Cu2CrGaO4 (space group C2/m), Pb on the Cu site (Pb_Cu), 1-in-8 replacement by DFT-LDA (remark: doubtful) -> net spin magnetisation per cell 0.003 μB, maximum local spin moment 2.890 μB
Te4O9 (space group R-3), Sb substituting for Te (6-fold site), 1 in 8 by rev-vdW-DF2 (remark: doubtful: the moment doesn't fit the electron count, so bands are partly filled on this k-mesh) -> net spin magnetisation per cell 0.895 μB, maximum local spin moment 0.055 μB
CsRbAg2HfSe4 (space group P2), Ta on the Hf site (Ta_Hf), 1-in-4 replacement by PBEsol+SOC (remark: doubtful: the moment doesn't fit the electron count, so bands are partly filled on this k-mesh) -> net spin magnetisation per cell 0.589 μB, maximum local spin moment 0.260 μB, largest magnitude of the atomic orbital moment μL 0.009 μB
Ra2FeTaO6 (space group Fm-3m), neutral Ra vacancy, 40-atom cell by GGA-PBEsol (remark: not the ground state; doubtful: the cell isn't fully relaxed) -> net spin magnetisation per cell 18 μB, maximum local spin moment 3.613 μB
Ba2LaTaO6 (space group R-3), Li on the Ta site (Li_Ta), 1-in-4 replacement by r²SCAN -> net spin magnetisation per cell 4 μB, maximum local spin moment 0.500 μB
K2Mo2O7 (potassium dimolybdate) (space group P-1), N on the O site (N_O) (site 3 of 7), 1-in-28 replacement by r2SCAN+rVV10 -> net spin magnetisation per cell 1 μB, maximum local spin moment 0.630 μB
Ba2FeTaO6 (space group Fm-3m), Sn substituting for Fe, 1 in 4 by r²SCAN (remark: not the ground state) -> net spin magnetisation per cell 14 μB, maximum local spin moment 3.962 μB
delafossite silver indium oxide (space group R-3m), vanadium on the In site, 1-in-7 replacement by r2SCAN+D3(BJ)-ATM -> net spin magnetisation per cell 1.999 μB, maximum local spin moment 1.624 μB
RbAg3Te2 (space group P-3m1), neutral H interstitial (H_i), periodic cell with 36 atoms by r²SCAN -> net spin magnetisation per cell 1 μB, maximum local spin moment 0.196 μB
SbS (space group P-3m1), Si on the Sb site (Si_Sb) (site 2 of 3), 1-in-24 replacement by r2SCAN+D3(BJ) -> net spin magnetisation per cell 0.963 μB, maximum local spin moment 0.207 μB
Rb2MgCl2I2 (space group I4/mmm), S on the I site (S_I), 1-in-10 replacement by optB88-vdW -> net spin magnetisation per cell 1 μB, maximum local spin moment 0.806 μB
Mn2Cr3FeO8 (space group R-3m), neutral Fe-on-Mn antisite defect (Fe_Mn), periodic cell with 28 atoms by GGA-PBEsol -> net spin magnetisation per cell 7.024 μB, maximum local spin moment 3.784 μB